Simulation summary

Tb4HgS2 (130) [#63]
functional: DFT (r2SCAN)
adsorption energy of whole NH3 in r2SCAN: -1.03 eV

CaCo2Si3 (001) [#139]
functional: DFT (r2SCAN)
adsorption energy of whole NH3 in r2SCAN: -0.78 eV

Ba3Hg8Sn3 (20-1) [#12]
functional: DFT (r2SCAN)
adsorption energy of whole NH3 in r2SCAN: -0.62 eV

Sc5Te2 (010) [#63]
functional: DFT (r2SCAN)
adsorption energy of whole NH3 in r2SCAN: -0.93 eV

BaSrBi3 (101) [#52]
functional: DFT (r2SCAN)
adsorption energy of whole NH3 in r2SCAN: -0.82 eV

TiNbB3 (010) [#63]
functional: DFT (r2SCAN)
adsorption energy of whole NH3 in r2SCAN: -1.16 eV

Ca3Au4In7 (112) [#12]
functional: DFT (r2SCAN)
adsorption energy of whole NH3 in r2SCAN: -0.96 eV